Calculated properties

[r²SCAN] NaMgIn(SO₄)₃ [R3c, No. 161]: volume = 13.5 Å³ per atom
[r2SCAN+rVV10] CsSb₄Cl₁₃ [I4̄, No. 82]: volume = 29.5 Å³ per atom
[r²SCAN] Nb₂MnPt₃ [Cmmm, No. 65]: volume = 15.7 Å³ per atom
[r²SCAN] Ni₇Ge₄ [Imm2, No. 44]: volume = 12.0 Å³ per atom
[r²SCAN] Ag₃SeF [P2₁/c, No. 14]: volume = 19.2 Å³ per atom
[r²SCAN] LaY₄Pd₅ [P4/mmm, No. 123]: volume = 22.0 Å³ per atom
[r²SCAN] FePdPt [C2/c, No. 15]: volume = 14.3 Å³ per atom
[r²SCAN] ordered Ba₀.₅Ca₀.₅Ge₂ [Immm, No. 71]: volume = 25.9 Å³ per atom